Computed values

r²SCAN with HSE06 band edges gives H_O in hexagonal germania (remark: such peaks were too low in GaN; this method missed its lab check on levels) a luminescence peak if a centre of charge 0 captures a hole radiatively of 2.49 eV.
r²SCAN with HSE06 band edges gives interstitial Zn in hexagonal La2O3 [P-3m1] (remark: a lower state may be missing; such peaks were too low in GaN) a luminescence peak if a centre of charge 0 captures a hole radiatively of 2.09 eV.